- MoKCs2Br4F2 [I4/mmm]: r²SCAN (remark: doubtful: the cell and its end members may not have kept one structure) E_mix (ref. Cs2KMoBr6 and Cs2KMoF6, both Fm-3m) 23.73 meV atom⁻¹